ordered Ba0.5Ca1.5Rh3Cu [R3m], -1.2% axial strain in the [0001] direction by HSE12s => calculated energy band gap 0.0 eV
Ag2HfS2Se [C2/m] by WC => calculated energy band gap 1.0 eV
C12H12O4 [C2/m], at 4.5 gigapascals by v2-sregTM => calculated energy band gap 4.4 eV
Mn3FeZn12 [Im-3m] by DFT (PBEsol) => calculated energy band gap 0.0 eV
Y4CGa2 [I4/mmm] by N12-SX => calculated energy band gap 0.0 eV
CoPd [R-3m], at 6 gigapascals by PBEsol+DMFT => calculated energy band gap 0.0 eV; vs lab value: Pd0.5Co0.5 (alloy) at ambient pressure: band gap = 0 eV (metallic, no gap)
Si3TeO8 [C2], at the lattice parameters of TeSe3O8 by RS-DDH => calculated energy band gap 5.6 eV
Pt2TaS6 [C2/m] by rVV10 => calculated energy band gap 0.0 eV